Calculated properties

When Sc10Ga3Bi3 [P-62m] is calculated with r2SCAN, the density of states within about 0.4 eV of the Fermi level is 0.691 states/eV per atom.

We ran PBEsol on Al-site Mn in Heusler NbRu2Al (1/8 substitution) and found that its density of states within about 0.4 eV of the Fermi level is 0.270 states/eV per atom, its spin polarisation near the Fermi level is 28.92 %, its net spin moment of the cell is 4.119 μB and its largest spin moment on one atom is 3.477 μB.

When TaPt [P4/nmm] is calculated with r2SCAN+SOC, the density of states within about 0.4 eV of the Fermi level is 0.458 states/eV per atom.

When a neutral Pd-site vacancy (next to 11 Pd and 1 Rh) in RhPd8 [I4/mmm] (27 atoms per supercell) is calculated with HSE06, the density of states within about 0.4 eV of the Fermi level is 1.214 states/eV per atom.

When MnCoGa2 [P4/mmm] is calculated with rVV10, the density of states within about 0.4 eV of the Fermi level is 0.565 states/eV per atom, the spin polarisation near the Fermi level is -19.60 % and the largest spin moment on one atom is 2.529 μB.

When Mo-site W in Nb4MoSi3 [C2/c] (1/4 substitution) is calculated with N12, the density of states within about 0.4 eV of the Fermi level is 0.599 states/eV per atom.

When YbPt5 [P6/mmm] is calculated with LAK, the density of states within about 0.4 eV of the Fermi level is 0.587 states/eV per atom.

We ran HSE06 on IrRh3Cu3 [P63/m] and found that its density of states within about 0.4 eV of the Fermi level is 0.673 states/eV per atom.

When a neutral Ag-site vacancy in AgSn2InTe4 [P2/m] (32 atoms per supercell) is calculated with PBEsol, the density of states within about 0.4 eV of the Fermi level is 0.388 states/eV per atom.

When a neutral Hf-site vacancy (3-fold site) in Cr2Hf2C3 [R3m] (28 atoms per supercell) is calculated with r2SCAN, the density of states within about 0.4 eV of the Fermi level is 0.429 states/eV per atom, the spin polarisation near the Fermi level is 13.73 %, the net spin moment of the cell is 17.47 μB and the largest spin moment on one atom is 2.479 μB.

We ran PBEsol on Ru-site Ag in BaRuIn3 [R-3m] (1/7 substitution) and found that its density of states within about 0.4 eV of the Fermi level is 0.509 states/eV per atom.

We ran HSE06 on MgScPd4Ga2 [P4/mmm] and found that its density of states within about 0.4 eV of the Fermi level is 0.361 states/eV per atom.

We ran TM on Mo2Ru2CN [Pm] and found that its density of states within about 0.4 eV of the Fermi level is 0.610 states/eV per atom.

When Hf4GeC2S [P-6m2] is calculated with PBEsol, the density of states within about 0.4 eV of the Fermi level is 0.280 states/eV per atom.

When Sb-site Bi in InAlPSb [P3m1] (x_Bi = 5.56%) is calculated with r2SCAN+rVV10, the density of states within about 0.4 eV of the Fermi level is 0.071 states/eV per atom.

We ran HSE06 on Sc-site Lu in ScNi2Cu4 [I4/mmm] (1/4 substitution) and found that its density of states within about 0.4 eV of the Fermi level is 0.375 states/eV per atom.

We ran HSEsol on Co5Pt3Ni6 [P3m1] (remark: doubtful: the cell isn't fully relaxed) and found that its density of states within about 0.4 eV of the Fermi level is 0.462 states/eV per atom, its spin polarisation near the Fermi level is -46.65 % and its largest spin moment on one atom is 2.213 μB.

When VAu3 [I4/mmm] is calculated with PBEsol, the density of states within about 0.4 eV of the Fermi level is 0.869 states/eV per atom and the largest spin moment on one atom is 2.192 μB.

We ran HSE06 on a neutral Zn-on-Cu antisite in Sc4Cu2ZnAl [R-3m] (32-atom cell) and found that its density of states within about 0.4 eV of the Fermi level is 0.521 states/eV per atom.

When Ta4VN5 [P-6m2] is calculated with SG4, the density of states within about 0.4 eV of the Fermi level is 0.103 states/eV per atom.

We ran HSE06 on a neutral Y interstitial in YPtSi [Pnma] (24-atom cell) and found that its density of states within about 0.4 eV of the Fermi level is 0.310 states/eV per atom.

When Ir substituting for Pt (site 3 of 3) in V4Pt5Pd [P4/mmm] (20% Ir) is calculated with HSE12s, the density of states within about 0.4 eV of the Fermi level is 0.560 states/eV per atom.

We ran PBEsol on Ti3Ag2 [I4/mmm] and found that its density of states within about 0.4 eV of the Fermi level is 1.096 states/eV per atom.

When a neutral Sn-site vacancy (4-fold site) in SnSi3C [Cm] (30 atoms per supercell) is calculated with TM, the density of states within about 0.4 eV of the Fermi level is 0.202 states/eV per atom.